DFT results

At the r²SCAN level, F bound to the Nb vacancy in NbB2 (niobium diboride) [P6/mmm, hexagonal] (remark: not checked against measurements; the real crystal is probably full of vacancies, unlike this ideal one) shows a log10 of the vacancy concentration per host atom required to trap 50% of the F at 100 °C of -46.4, a log10 of the vacancy concentration per host atom required to trap 50% of the F at 400 °C of -26.2 and a log10 of the vacancy concentration per host atom required to trap 50% of the F at 800 °C of -16.8.

At the r2SCAN+rVV10 on rescaled r2SCAN geometries level, F trapped at a vacancy of Si in IrSi [Pnma] (remark: not checked against measurements) shows a log10 of the vacancy concentration per host atom required to trap 50% of the F at 100 °C of -32.0, a log10 of the vacancy concentration per host atom required to trap 50% of the F at 400 °C of -18.1 and a log10 of the vacancy concentration per host atom required to trap 50% of the F at 800 °C of -11.6.

At the RPBE on rescaled r2SCAN geometries level, F bound to the Ta vacancy in Ta2AlC [P63/mmc, hexagonal] (remark: not checked against measurements) shows a log10 of the vacancy concentration per host atom required to trap 50% of the F at 100 °C of -12.9, a log10 of the vacancy concentration per host atom required to trap 50% of the F at 400 °C of -7.3 and a log10 of the vacancy concentration per host atom required to trap 50% of the F at 800 °C of -4.7.

According to r2SCAN+rVV10 on rescaled r2SCAN geometries, F bound to the N vacancy in Ta5N6 [P63/mcm, hexagonal] (remark: not checked against measurements; the real crystal is probably full of vacancies, unlike this ideal one) has a log10 of the vacancy concentration per host atom required to trap 50% of the F at 100 °C of -37.3, a log10 of the vacancy concentration per host atom required to trap 50% of the F at 400 °C of -21.0 and a log10 of the vacancy concentration per host atom required to trap 50% of the F at 800 °C of -13.4.